[r2SCAN+rVV10] SnAl₂GaKP₄ (space group #156): volumetric mass density = 3.22 g/cm^3, energy relative to the most stable decomposition products = 31 meV atom⁻¹, crystal binding energy relative to isolated atoms = 3.80 eV per atom
[HSE06] Sr4SnO6 (space group R-3c): net magnetic moment μ = 0.0 Bohr magnetons per atom
[r2SCAN] Ge₉Si (space group #160): volumetric mass density = 5.03 g/cm^3, energy relative to the most stable decomposition products = 4 meV atom⁻¹, crystal binding energy relative to isolated atoms = 3.95 eV per atom
[r2SCAN+rVV10] Na3Se4 (space group P-6m2): volumetric mass density = 3.40 g/cm^3, crystal binding energy relative to isolated atoms = 2.80 eV per atom, DOS at EF = 0.253 per eV per atom